Calculated properties

1. YCu5 on diamond(001): r2SCAN with HSE06 band edges (remark: this method failed its lab check) n-type Schottky barrier 4.34 eV, p-type Schottky barrier 0.96 eV
2. orthorhombic MgGeN$_{2}$(100)/monoclinic HfO$_{2}$(10$\bar{1}$) interface: r2SCAN+rVV10 with HSE06 band edges valence band lineup (MgGeN$_{2}$ measured from HfO$_{2}$) 0.98 eV, conduction band lineup (MgGeN$_{2}$ measured from HfO$_{2}$) -0.52 eV